DFT results

[transition-state theory on HSE06-D3(BJ)//r2SCAN+rVV10] Si(100)-(2×1), with one H on each dimer atom, reaction Si-H* + SiH3(NSi2H6) → Si-SiH3* + disilazane (ligand exchange on a hydrogen-ended surface), 1.18 nm² cell (remark: not checked against measurements): log10 of the rate of crossing the barrier in s⁻¹ (from the gas at 1 Torr, per free site, 100 °C) = -13.3, log10 of the rate of crossing the barrier in s⁻¹ (from the gas at 1 Torr, per free site, 200 °C) = -10.5, log10 of the rate of crossing the barrier in s⁻¹ (from the gas at 1 Torr, per free site, 300 °C) = -8.6, log10 of the rate of crossing the barrier in s⁻¹ (from the gas at 1 Torr, per free site, 400 °C) = -7.3, log10 of the rate constant of crossing the barrier in s⁻¹ (from the adsorbed state, 100 °C) = -9.1, log10 of the rate constant of crossing the barrier in s⁻¹ (from the adsorbed state, 200 °C) = -4.6